Task: estimate the GGA-PBEsol result for RbH (P63/mmc) (same cell size and shape as CsH).
Answer: minimum optical phonon frequency ω_min at the Γ point (imaginary modes negative) 42.51 cm^-1, mean clamped-ion dielectric constant 2.852, long-wavelength index of refraction (isotropic average) 1.689 and birefringence Δn (ne − no) 0.018

Q: What does GGA-PBEsol give for Sc5Al3N8 (P4mm)?
A: The formation energy per atom is -1.70 eV atom⁻¹.

Task: estimate the GGA-PBEsol result for RbLiCdO2 (C2/m) (+3% biaxial strain in the (001) plane, other dimensions held).
Answer: theoretical energy gap 1.22 eV

Task: estimate the r²SCAN result for Pb2Cd2S3Te (Pm).
Answer: minimum optical phonon frequency ω_min at the Γ point (imaginary modes negative) 23.08 cm^-1